DFT results

With rVV10, we obtain for C4H8N2O4 in C2/m, no. 12 (shear strain of +1.2% between the [100] and [010] directions) a calculated direct band gap of 2.828 eV.
Calculations on Au2CaGeS2Se2 in C2, no. 5 ((100) in-plane biaxial strain of +2.4%) with DFT-LDA yield a calculated direct band gap of 1.124 eV.
Calculations on Mn2UGe2 in I4/mmm, no. 139 ((001) in-plane biaxial strain of +2.4%) with HLE17 (remark: doubtful) yield a mean density of states in a window of roughly ±0.2 eV centred on EF of 0.978 states/eV per atom, an electron spin polarization in an energy window around EF of -56.60 % and a largest local spin magnetic moment μ_spin of 3.659 Bohr magnetons.
With HSE, we obtain for TiHf2S3Se3 in R3 a calculated bandgap of 0.97 eV.
With GGA-PBEsol, we obtain for BiSnAg in Fddd, no. 70 an enthalpy of formation of 0.02 eV per atom.
Calculations on AgCu4Ir in P3m1, no. 156 with MACE-MPA-0 (machine-learned potential) yield a lowest Γ-point phonon frequency excluding acoustic modes (imaginary reported as negative) of 41.52 cm^-1.
Calculations on GaTi3Mg2O8 in R-3m, no. 166 with r²SCAN yield a magnetic moment of 0.21 Bohr magnetons per atom.
Calculations on Rb2K2MgBi2 in R-3m with MACE-MPA-0 (machine-learned potential) yield a G_Hill of 3.88 GPa, a VRH-averaged elastic modulus E of 10.42 GPa, an elastic stiffness constant C11 of 17.32 GPa, an elastic stiffness constant C12 of 8.53 GPa, an elastic stiffness constant C13 of 6.98 GPa and an elastic stiffness constant C33 of 19.96 GPa.
Calculations on C10H14O4Pt in P-1, no. 2 (external pressure of 4 GPa) with mBJ (remark: doubtful) yield a reciprocal of the direction-averaged inverse hole effective mass of 1.724 m_0.
With r²SCAN, we obtain for C8H10N2 in P21/c, no. 14 (external pressure of 8 GPa) a reciprocal of the direction-averaged inverse hole effective mass of 1.191 m_0.
Calculations on AgEuTeF in P4/nmm, no. 129 with HSE yield a largest local spin magnetic moment μ_spin of 6.723 Bohr magnetons.
Calculations on PbAuPdZr in F-43m, no. 216 with HSEsol yield a calculated bandgap of 0.00 eV.
Calculations on VMo2Si2C5 in P3m1 with SevenNet-l3i5 (machine-learned potential) yield an enthalpy of formation of 0.19 eV per atom.
With SevenNet-l3i5 (machine-learned potential), we obtain for MnTiSb in P4/nmm, no. 129 a lowest Γ-point phonon frequency excluding acoustic modes (imaginary reported as negative) of 92.94 cm^-1.
With SevenNet-l3i5 (machine-learned potential), we obtain for Ag5SbO4S in P4/nmm, no. 129 a G_Hill of 5.50 GPa, a VRH-averaged elastic modulus E of 15.89 GPa, an elastic stiffness constant C11 of 57.78 GPa, an elastic stiffness constant C12 of 42.70 GPa, an elastic stiffness constant C13 of 41.15 GPa and an elastic stiffness constant C33 of 58.62 GPa.
With EAM (force field), we obtain for Pt6CoFe5 in Immm, no. 71 a bulk modulus B of 217 GPa.